Simulation summary

Q: What does r2SCAN+rVV10 give for hexagonal In2NI (P-6m2)?
A: The mass per unit volume is 5.500 g/cm³, the mean distance to the closest neighbouring atom is 2.574 Å, the lattice parameter along the a axis is 3.666 Å, the cell parameter along the c axis is 19.22 Å and the average first-shell bond length around the In site is 2.345 Å.

Q: What does DFT (LDA) give for cubic TiGe (Fm-3m)?
A: The mass per unit volume is 6.130 g/cm³, the mean distance to the closest neighbouring atom is 2.537 Å, the lattice parameter along the a axis is 5.073 Å and the mean distance between the titanium site and the 6 closest atoms is 2.537 Å.
Experiment gives TiGe (orthorhombic, Pmm2) a density of 5.86 g/cm³.

Q: What does DFT-r2SCAN give for CoNiSi2 (Pmc21)?
A: The mass per unit volume is 6.179 g/cm³, the mean distance to the closest neighbouring atom is 2.258 Å, the lattice parameter along the a axis is 3.142 Å, the unit cell dimension b is 5.758 Å, the cell parameter along the c axis is 5.162 Å and the average first-shell bond length around the Si site is 2.358 Å.

Q: What does rev-vdW-DF2 give for HfMoS4 (C2/m)?
A: The mass per unit volume is 5.750 g/cm³, the mean distance to the closest neighbouring atom is 2.461 Å, the lattice parameter along the a axis is 12.98 Å, the unit cell dimension b is 3.390 Å, the cell parameter along the c axis is 5.903 Å and the lattice angle β of the conventional cell is 116.4 degrees.